C2H5 adsorbed on Ru(0001) precovered with 1.9 (MeCp) per nm², 1.59 nm² cell / rev-vdW-DF2 (remark: this method missed its lab check on clean surfaces; the clean surface's cell may differ in width) / change in adsorption energy relative to the clean surface (positive = weaker binding) 0.18 eV
SiH2I2 on Ni/Si-terminated NiSi(111) with 1.7 preadsorbed CH2CHCH2 per nm², 1.16 nm² cell / rev-vdW-DF2 (remark: this method missed its lab check on clean surfaces; an adsorbed state may be short-lived; it may split as it lands; it binds differently on the clean surface) / change in adsorption energy relative to the clean surface (positive = weaker binding) 0.04 eV
MoCp2Cl2 adsorbed on Mo(110) precovered with 14.3 Al per nm², 1.75 nm² cell / optB88-vdW//rev-vdW-DF2 (remark: the same calculation in rev-vdW-DF2 missed its lab check on clean surfaces; an adsorbed state may be short-lived; it may split as it lands; the clean surface was searched harder than the layer; it binds differently on the clean surface) / change in adsorption energy relative to the clean surface (positive = weaker binding) 1.46 eV
atomic H adsorbed on Ir(211) precovered with 2.2 (EtCp) per nm², 1.82 nm² cell / rev-vdW-DF2 (remark: this method missed its lab check on clean surfaces; the clean surface's cell may differ in width) / change in adsorption energy relative to the clean surface (positive = weaker binding) 0.14 eV